With mBEEF, we obtain for LiN3 (R-3m) a mean electron mass of 1.69 m_e.
With DFT (r2SCAN), we obtain for CuAl2SbSe2 (I-4m2) a mean electron mass of 0.15 m_e.
With DFT (r2SCAN), we obtain for Rb3OI (Pm-3m) a mean electron mass of 0.33 m_e.
With SCAN, we obtain for Rb2KInI4 (P2/m) (remark: doubtful) a mean electron mass of 0.55 m_e.
With r2SCAN+D3(BJ), we obtain for ScSbSe3 (P21/m) a mean electron mass of 0.70 m_e.
With DFT (PBEsol), we obtain for PdK2H2 (I4/mmm) a mean electron mass of 0.29 m_e.
Calculations on SrCa3Cl8 (Pm-3m) with DFT (PBEsol) yield a mean electron mass of 0.74 m_e.
With r2SCAN+D4, we obtain for ZnSiN2 (zinc silicon nitride) (R3m) a mean electron mass of 0.26 m_e.
With DFT (r2SCAN), we obtain for AlZn2NaSe3S (Cm) a mean electron mass of 0.19 m_e.
With AM05, we obtain for Sr2SbCl (R-3m) (remark: doubtful) a mean electron mass of 0.27 m_e.
Calculations on Ga3AlSbAs3 (Pmm2) with DFT (r2SCAN) (remark: doubtful) yield a mean electron mass of 0.15 m_e.
Calculations on SnTiZrS6 (P3m1) with rVV10 (remark: doubtful) yield a mean electron mass of 0.88 m_e.
Calculations on La2Na2Se3S (Cm) with DFT (PBEsol) (remark: doubtful) yield a mean electron mass of 0.59 m_e.
Calculations on NaPbIrH6 (F-43m) with DFT (PBEsol) yield a mean electron mass of 0.48 m_e.
With mTASK, we obtain for Au2BaO2 (I41/amd) a mean electron mass of 0.20 m_e.
Calculations on SrGeF6 (strontium hexafluorogermanate) (R-3m) with DFT (PBEsol) yield a mean electron mass of 0.58 m_e.